Calculated properties

- MoCdF6 in R-3, No. 148, ε_biax = +0.8% in the (0001) plane: r²SCAN largest single-site spin moment (m_max) 1.281 μ_B
- Pr2O2Se in P-3m1, No. 164, cell parameters taken from Pr2O2S: HSE largest single-site spin moment (m_max) 1.875 μ_B